{"compound": "amorphous multicomponent oxide with In, Ga and Zn cations in a mole ratio of 1:3:6", "system": "Zn atom (bonded to 4 O; 3.96 Å from the defect) at an O vacancy (charge 0; the missing O was bonded to 1 Ga and 2 Zn; nearest metals Ga at 1.5 Å, Zn at 1.6 Å, Zn at 2.6 Å, Ga at 2.9 Å and Zn at 3.7 Å)", "method": "LAK on r²SCAN geometries", "remark": "such values missed their lab check; a learned potential made the glass; includes a lasting rearrangement of the glass", "nuclear quadrupole coupling constant C_Q of ⁶⁷Zn [MHz]": -13.0}
{"compound": "isolated neutral O–Sr diatomic system", "system": "spin-polarized (unrestricted), lowest state found", "method": "scalar-relativistic r²SCAN", "⟨S²⟩ at 1.6 Å": 0.00}
{"compound": "isolated neutral Li–Cu diatomic system", "system": "lowest electronic state found, relative to the separated-atom limit", "method": "scalar-relativistic PBE0", "remark": "not checked against measurements", "interatomic potential energy U(r) at r = 0.3 Å [eV]": 728.5, "interatomic potential energy U(r) at r = 0.35 Å [eV]": 493.3, "interatomic potential energy U(r) at r = 0.4 Å [eV]": 348.3, "interatomic potential energy U(r) at r = 0.45 Å [eV]": 254.5, "interatomic potential energy U(r) at r = 0.5 Å [eV]": 190.3, "interatomic potential energy U(r) at r = 0.6 Å [eV]": 109.9}
{"compound": "MoO2I* on Mo(321)", "method": "detailed balance with unit sticking on rev-vdW-DF2", "remark": "this method missed its lab check on binding energies; some starts fell apart, so it may be short-lived", "log10 of the rate constant for desorption in s⁻¹ at 200 °C": -53.8, "log10 of the rate constant for desorption in s⁻¹ at 300 °C": -41.1, "log10 of the rate constant for desorption in s⁻¹ at 400 °C": -32.2}
{"compound": "S in the symmetric tilt Σ3(112)/[1-10] GB of fcc Ir", "system": "Γ = 1/0.72 atoms/nm²", "method": "PBEsol", "remark": "only its sign in r2SCAN was checked against measurements", "Rice-Wang change in work of separation per solute atom, solute at its most stable site on either fracture surface (negative if embrittling) [eV]": -3.79}
{"compound": "the gas-phase dissociation Mo(cod)(CO)4 → Mo(CO)4 + cod", "system": "cod: 1,5-cyclooctadiene", "method": "PBE0-D3(BJ)//ωB97X-D3(BJ)", "remark": "not checked against measurements", "bond dissociation energy (BDE) at 0 K [eV]": 2.31}
{"compound": "baddeleyite-type hafnium dioxide", "system": "Au_Hf defect, charge +2, spin 1/2, about C1 symmetry, nucleus: Au with 6 O at 1.96 to 2.07 Å, part of the defect, 2.86 Å from the atom with the most spin", "method": "HSE06", "Voronoi spin population of the atom [electrons]": -0.002, "net s-electron spin within the atom's projector augmented-wave sphere [electrons]": -0.001, "p-orbital spin population in the atom's PAW sphere [electrons]": -0.002}
{"compound": "AlH3Cl(ads) → AlH2Cl(ads) + H(ads) on Al-terminated RuAl(100)", "method": "harmonic transition-state theory on optB88-vdW//rev-vdW-DF2", "remark": "the same calculation in rev-vdW-DF2 missed its lab check on barriers", "log10 of the rate constant of the forward reaction in s⁻¹ at 200 °C": 4.1, "log10 of the rate constant of the forward reaction in s⁻¹ at 300 °C": 5.8, "log10 of the rate constant of the forward reaction in s⁻¹ at 400 °C": 7.0, "log₁₀(k_−1/s⁻¹), reverse step, per site with θ = 1 for each reacting adsorbate, T = 300 °C": 9.2}